Calculated properties

DFT (PBEsol) gives GeSi₂ (C2/m, monoclinic) (+2.4% uniaxial strain along [100]) a strain energy per atom of 5.874 meV/atom and a uniaxial stress σ (positive in tension) of 3.738 GPa.
PBE+D3(BJ) gives MoWSe₄ (P6̄m2, hexagonal) (+1.2% biaxial strain in the (0001) plane) a strain energy per atom of 3.757 meV/atom and an average of the two in-plane principal stresses (tension taken as positive) of 2.597 GPa.
PET-OMAD-S+D3(BJ) (machine-learned potential) predicts that MoWS₂Te₂ (P3m1, trigonal) (-3% biaxial strain in the (0001) plane, other dimensions held) has a strain energy per atom of 28.40 meV/atom and an average of the two in-plane principal stresses (tension taken as positive) of -8.441 GPa.
DFT (PBEsol) gives Co4GeSi3 (R3) (-2.25% biaxial strain in the (0001) plane, other dimensions held) a strain energy per atom of 19.62 meV/atom and an average of the two in-plane principal stresses (tension taken as positive) of -13.54 GPa.